Calculated properties

r²SCAN run on 3C-SiC (F-43m), O on C's site next to P on Si's site, 3C polytype, charge +1, C3v symmetry, atom: the defect's O, with 3 Si as neighbours finished: largest wavenumber from the one-atom partial Hessian (rest of the lattice frozen) = 514 cm⁻¹, second-highest vibrational wavenumber from the single-atom partial Hessian (all other atoms frozen) = 504 cm⁻¹, lowest principal Einstein frequency of the atom with the rest of the lattice held fixed = 445 cm⁻¹
r²SCAN run on 2H-MoS2 (P63/mmc), O on S's site next to P on S's site, 2H polytype, at the measured lattice, charge -1, C3v symmetry, atom: the defect's O, with 3 Mo as neighbours finished: largest wavenumber from the one-atom partial Hessian (rest of the lattice frozen) = 523 cm⁻¹, second-highest vibrational wavenumber from the single-atom partial Hessian (all other atoms frozen) = 466 cm⁻¹, lowest principal Einstein frequency of the atom with the rest of the lattice held fixed = 463 cm⁻¹
PBEsol at r²SCAN's lattice run on monoclinic HfO2 (P21/c), Na on Hf's site, charge -3, C1 symmetry, atom: the defect's Na, with 7 O as neighbours finished: largest wavenumber from the one-atom partial Hessian (rest of the lattice frozen) = 284 cm⁻¹
r²SCAN run on zinc-blende AsGa, substitutional Se on the As site next to substitutional N on the As site (Se_As–N_As), charge +1, Cs symmetry, atom: the defect's N, with 4 Ga as neighbours finished: largest wavenumber from the one-atom partial Hessian (rest of the lattice frozen) = 464 cm⁻¹, second-highest vibrational wavenumber from the single-atom partial Hessian (all other atoms frozen) = 435 cm⁻¹, lowest principal Einstein frequency of the atom with the rest of the lattice held fixed = 421 cm⁻¹
r²SCAN run on wurtzite AlN, substitutional Hf on the Al site next to substitutional C on the N site (Hf_Al–C_N), charge 0, C3v symmetry, atom: the defect's C, with 3 Al and 1 Hf as neighbours finished: largest wavenumber from the one-atom partial Hessian (rest of the lattice frozen) = 772 cm⁻¹, second-highest vibrational wavenumber from the single-atom partial Hessian (all other atoms frozen) = 733 cm⁻¹, lowest principal Einstein frequency of the atom with the rest of the lattice held fixed = 731 cm⁻¹
HSE06 at r²SCAN's lattice run on rhombohedral LaAlO3 (R-3c), Ca on La's site next to Si on Al's site, charge 0, C1 symmetry, atom: the defect's Si, with 6 O as neighbours finished: largest wavenumber from the one-atom partial Hessian (rest of the lattice frozen) = 495 cm⁻¹
PBEsol at r²SCAN's lattice run on sinoite (N₂OSi₂), N-on-O antisite defect (N_O), charge 0, Cs symmetry, atom: the defect's N, with 2 Si as neighbours finished: largest wavenumber from the one-atom partial Hessian (rest of the lattice frozen) = 1013 cm⁻¹